Simulation summary

Sc6NiPd5 (Immm) by r2SCAN -> avg. Bader vol. (Sc) 10.9 Å^3, avg. Bader vol. (Ni) 21.3 Å^3, avg. Bader vol. (Pd) 24.7 Å^3
RuRhPt2 (Cm) by r2SCAN -> avg. Bader vol. (Ru) 13.2 Å^3, avg. Bader vol. (Rh) 13.4 Å^3, avg. Bader vol. (Pt) 15.5 Å^3
LaInMo2O8 (P-3m1) by r2SCAN+U -> avg. Bader vol. (La) 19.8 Å^3, avg. Bader vol. (In) 28.1 Å^3, avg. Bader vol. (Mo) 11.4 Å^3, avg. Bader vol. (O) 19.8 Å^3
K3CdMn2F9 (P-3m1) by r2SCAN+U -> avg. Bader vol. (K) 19.9 Å^3, avg. Bader vol. (Cd) 13.6 Å^3, avg. Bader vol. (Mn) 9.5 Å^3, avg. Bader vol. (F) 15.5 Å^3
Ba2PdAu3Ge4 (P-4m2) by r2SCAN -> avg. Bader vol. (Ba) 25.0 Å^3, avg. Bader vol. (Pd) 21.4 Å^3, avg. Bader vol. (Au) 25.2 Å^3, avg. Bader vol. (Ge) 19.2 Å^3
BaAu2SnBi (I-4m2) by r2SCAN+rVV10 -> avg. Bader vol. (Ba) 27.6 Å^3, avg. Bader vol. (Au) 27.7 Å^3, avg. Bader vol. (Sn) 25.6 Å^3, avg. Bader vol. (Bi) 28.1 Å^3
Mg2Pd4In3 (P-3m1) by r2SCAN -> avg. Bader vol. (Mg) 5.8 Å^3, avg. Bader vol. (Pd) 22.0 Å^3, avg. Bader vol. (In) 19.2 Å^3
Y4Cu3Zn (Pmmm) by r2SCAN -> avg. Bader vol. (Y) 16.9 Å^3, avg. Bader vol. (Cu) 25.3 Å^3, avg. Bader vol. (Zn) 25.9 Å^3
HfZrZn3 (Cmcm) by r2SCAN -> avg. Bader vol. (Hf) 17.4 Å^3, avg. Bader vol. (Zr) 15.8 Å^3, avg. Bader vol. (Zn) 18.1 Å^3
Ca3Rh2In2 (Pbcm) by r2SCAN -> avg. Bader vol. (Ca) 15.3 Å^3, avg. Bader vol. (Rh) 30.6 Å^3, avg. Bader vol. (In) 31.9 Å^3
Ga4As3N (P-43m) by r2SCAN -> avg. Bader vol. (Ga) 14.5 Å^3, avg. Bader vol. (As) 27.0 Å^3, avg. Bader vol. (N) 16.1 Å^3
C15H12N4O (P-1) by r2SCAN+rVV10 -> avg. Bader vol. (C) 9.5 Å^3, avg. Bader vol. (H) 5.9 Å^3, avg. Bader vol. (O) 13.5 Å^3, avg. Bader vol. (N) 15.2 Å^3
Ag4ZnAl (Cmmm) by r2SCAN -> avg. Bader vol. (Ag) 18.6 Å^3, avg. Bader vol. (Zn) 12.9 Å^3, avg. Bader vol. (Al) 10.0 Å^3
Cu2MgSiSe2S2 (Fmm2) by r2SCAN -> avg. Bader vol. (Cu) 14.6 Å^3, avg. Bader vol. (Mg) 6.7 Å^3, avg. Bader vol. (Si) 7.4 Å^3, avg. Bader vol. (Se) 31.4 Å^3, avg. Bader vol. (S) 27.6 Å^3
LaTi2Sn (Cmcm) by r2SCAN -> avg. Bader vol. (La) 27.2 Å^3, avg. Bader vol. (Ti) 16.5 Å^3, avg. Bader vol. (Sn) 36.8 Å^3
CaEu2SbO6 (P2_1/c) by r2SCAN -> avg. Bader vol. (Ca) 11.0 Å^3, avg. Bader vol. (Eu) 16.6 Å^3, avg. Bader vol. (Sb) 8.8 Å^3, avg. Bader vol. (O) 14.0 Å^3
Y5Co2Rh (I4/mcm) by r2SCAN -> avg. Bader vol. (Y) 18.7 Å^3, avg. Bader vol. (Co) 25.7 Å^3, avg. Bader vol. (Rh) 39.4 Å^3
KV2Br6 (C2/m) by r2SCAN+U+rVV10 -> avg. Bader vol. (K) 22.0 Å^3, avg. Bader vol. (V) 11.1 Å^3, avg. Bader vol. (Br) 37.5 Å^3
monoclinic Cr5Te8 (C2/m) by r2SCAN+rVV10 -> avg. Bader vol. (Cr) 12.2 Å^3, avg. Bader vol. (Te) 33.4 Å^3
Cs2BeBr4 (Pnma) by r2SCAN+rVV10 -> avg. Bader vol. (Cs) 38.4 Å^3, avg. Bader vol. (Be) 2.1 Å^3, avg. Bader vol. (Br) 40.6 Å^3
K2NHS2O7 (P21/c) by r2SCAN -> avg. Bader vol. (K) 20.1 Å^3, avg. Bader vol. (N) 13.9 Å^3, avg. Bader vol. (H) 2.9 Å^3, avg. Bader vol. (S) 4.0 Å^3, avg. Bader vol. (O) 17.4 Å^3
RuOI2 (Immm) by r2SCAN+rVV10 -> avg. Bader vol. (Ru) 14.2 Å^3, avg. Bader vol. (O) 12.9 Å^3, avg. Bader vol. (I) 35.3 Å^3
PbNi3(P2O7)2 (P2_1/c) by r2SCAN+U -> avg. Bader vol. (Pb) 21.0 Å^3, avg. Bader vol. (Ni) 9.1 Å^3, avg. Bader vol. (P) 2.8 Å^3, avg. Bader vol. (O) 13.7 Å^3
CrNiP2 (Pmc2_1) by r2SCAN -> avg. Bader vol. (Cr) 9.2 Å^3, avg. Bader vol. (Ni) 10.1 Å^3, avg. Bader vol. (P) 15.0 Å^3
SrIn3 (Cmcm) by r2SCAN -> avg. Bader vol. (Sr) 21.3 Å^3, avg. Bader vol. (In) 31.3 Å^3
AcIF2 (P-3m1) by r2SCAN+rVV10 -> avg. Bader vol. (Ac) 21.3 Å^3, avg. Bader vol. (I) 48.2 Å^3, avg. Bader vol. (F) 13.0 Å^3
Sc2HfCo (Pnma) by r2SCAN -> avg. Bader vol. (Sc) 13.1 Å^3, avg. Bader vol. (Hf) 26.1 Å^3, avg. Bader vol. (Co) 27.1 Å^3
La2Pt4AgSi3 (P-4m2) by r2SCAN -> avg. Bader vol. (La) 20.3 Å^3, avg. Bader vol. (Pt) 23.3 Å^3, avg. Bader vol. (Ag) 16.9 Å^3, avg. Bader vol. (Si) 13.2 Å^3
Sc2SnP (Cmcm) by r2SCAN -> avg. Bader vol. (Sc) 11.9 Å^3, avg. Bader vol. (Sn) 31.4 Å^3, avg. Bader vol. (P) 30.7 Å^3
ZrAlSi (Cmcm) by r2SCAN -> avg. Bader vol. (Zr) 15.1 Å^3, avg. Bader vol. (Al) 10.5 Å^3, avg. Bader vol. (Si) 25.1 Å^3
Ba2Zn4Ga3Si (P-4m2) by r2SCAN -> avg. Bader vol. (Ba) 25.8 Å^3, avg. Bader vol. (Zn) 18.8 Å^3, avg. Bader vol. (Ga) 22.0 Å^3, avg. Bader vol. (Si) 23.3 Å^3
Y3NiAu (C2/m) by r2SCAN -> avg. Bader vol. (Y) 19.4 Å^3, avg. Bader vol. (Ni) 27.9 Å^3, avg. Bader vol. (Au) 35.4 Å^3